Calculated properties

1. D024 TiPd₃ (space group P6₃/mmc), Pb atom occupying a Ti lattice site (site 2 of 2), 1 in 12: r²SCAN+SOC mean density of states in a window of roughly ±0.4 eV centred on EF 0.378 states/eV per atom
2. (001)-oriented Mn₂CuAs₂O₈ surface (space group P1̄), 12.3 Å film: DFT-r2SCAN γ_surf 0.42 J m⁻²
3. La₄BiAs₂Te (space group P2/m): DFT-r2SCAN atomic volume 32.5 Å^3/atom
4. TiSnSe₄ (space group P3̄m1), Hf atom occupying a Sn lattice site, 1 in 8: r²SCAN+D3(BJ) substitution energy -2.83 eV
5. SrCaSi4 (space group P-3m1), Sc substituting for Ca, 1 in 4: WC mean density of states in a window of roughly ±0.4 eV centred on EF 0.260 states/eV per atom
6. D024 TiPt3 (space group P63/mmc), Hf substituting for Pt (site 1 of 2), 1 in 24: DFT-HSE06 mean density of states in a window of roughly ±0.4 eV centred on EF 0.308 states/eV per atom
7. (010)-oriented HfZr₂N surface (space group Immm), 8.8 Å film: PET-OMAD-S (machine-learned potential) γ_surf 1.58 J m⁻²
8. Mg₅PdZn₂ (space group Fmmm): v2-sregTM mean density of states in a window of roughly ±0.4 eV centred on EF 0.313 states/eV per atom
9. ZrRhAs (space group P31m), neutral As-on-Rh antisite defect, 27-atom cell: DFT-r2SCAN avg. 1NN radial relaxation around the defect (+ outward, − inward) 0.270 angstrom, largest displacement of a host atom 0.350 angstrom
10. ZrSHCl (space group R3m): PET-OMat-S+D3(BJ) (machine-learned potential) lowest Γ-point phonon frequency excluding acoustic modes (imaginary reported as negative) 186.2 cm-1
11. BaPtGa₃ (space group I4mm), neutral Ga-on-Pt antisite defect, 25-atom cell, from the pure elements: PET-OMat-S (machine-learned potential) defect formation enthalpy ΔHf 0.77 eV
12. Sr6PtNi (space group P-31c), Ir substituting for Pt, 1 in 4: DFT-HSE06 mean density of states in a window of roughly ±0.4 eV centred on EF 0.546 states/eV per atom
13. YLuN2 (space group P-3m1): DFT-PBEsol bulk elastic modulus 177 GPa
14. V6SiC3 (space group P21/m), Bi substituting for Si, 1 in 4: DFT-r2SCAN lattice parameter a 8.689 angstrom, unit-cell edge length b 2.912 angstrom, c-axis length 9.144 angstrom, average distance from the impurity site to the 8 nearest atoms 2.774 angstrom, relative change in volume per atom 4.354 %
15. Mo₂OsTe₄ (space group P1̄): DFT-HSE06 ΔEf -0.34 eV/atom
16. Ag₄Zn₂Sn₂S₂Te₅I (space group P1), far pair: DFT-HSE06 (remark: doubtful: it includes the strain energy of another functional's geometry) pair interaction energy E_int (negative values indicate attraction) -0.272 eV
17. Ba₂LaTaO₆ (space group C2/m): MACE-MPA-0+D3(BJ) (machine-learned potential) Hill-averaged shear modulus GH 45.24 GPa, polycrystalline Young's modulus (Hill) 121.4 GPa, Poisson's ratio (Hill) 0.342, longitudinal wave velocity of the polycrystalline aggregate 5.177 km s⁻¹, polycrystalline transverse sound velocity 2.537 km s⁻¹, θD^el 334.5 K
18. Cs₂Li₂CdHgSe₄ (space group C222): DFT-PBEsol bulk elastic modulus 25 GPa
19. ZnV₂O₆ (space group Amm2), neutral native Zn interstitial, 36-atom cell: PBEsol+DMFT maximum dynamically screened moment of a d shell in the paramagnetic state 1.007 μB, largest instantaneous d-electron local moment 1.661 μB
20. InAl₅As₅Sb (space group Pm), S atom occupying an As lattice site (site 2 of 5), 1 in 20: DFT-PBEsol substitution energy 0.04 eV
21. Hf10Ga6C (space group P-31m): DFT-r2SCAN theoretical E_gap 0.00 eV
22. RuAl₂ (space group I4/mmm), Hg atom occupying an Al lattice site, 25% Hg: PBEsol+DMFT maximum dynamically screened moment of a d shell in the paramagnetic state 0.040 μB, largest instantaneous d-electron local moment 1.374 μB
23. FeIr2Ni8 (space group C2/m), (110) surface, 10.3 Å film: DFT-r2SCAN (remark: doubtful) vacuum work function 4.74 eV
24. Mg₂In₃ (space group R3̄m): r²SCAN+rVV10 atomic volume 23.5 Å^3/atom
25. Na2HSI (space group P-1), Bi substituting for S, 1 in 6: DFT-r2SCAN (remark: doubtful: the result may have an error that comes from the set-up or the analysis) maximum local spin moment 0.056 μB
26. V₅InC₂ (space group Immm): vdW-DF2 ΔEf -0.19 eV/atom
27. (010)-oriented AgCuNiSn surface (space group P2₁/m), 8.6 Å film: DFT-PBEsol mean density of states in a window of roughly ±0.2 eV centred on EF 0.477 states/eV per atom
28. CoNiZn2 (space group Fm-3m), (110) surface, 6.0 Å film: BEEF-vdW (remark: doubtful) vacuum work function 4.83 eV
29. Hf₃Zr₂C₃N₂ (space group Cm): DFT-PBEsol mean density of states in a window of roughly ±0.4 eV centred on EF 0.223 states/eV per atom
30. Sc6IrAg5 (space group Immm): r²SCAN+SOC mean density of states in a window of roughly ±0.4 eV centred on EF 0.726 states/eV per atom
31. YAlO₃ (space group Pnma), Pd atom occupying an Al lattice site, 1 in 8: DFT-HSE06 lattice parameter a 5.428 angstrom, unit-cell edge length b 7.372 angstrom, c-axis length 5.193 angstrom, average distance from the impurity site to the 6 nearest atoms 2.050 angstrom, relative change in volume per atom 2.565 %
32. MgCd₅Te₆ (space group P4̄m2), P atom occupying a Te lattice site (site 1 of 3), 1 in 12: r²SCAN+D4 substitution energy 1.85 eV